{"compound": "CrTh2N3", "space_group": "Immm", "method": "r²SCAN", "formation enthalpy [eV atom⁻¹]": -1.61}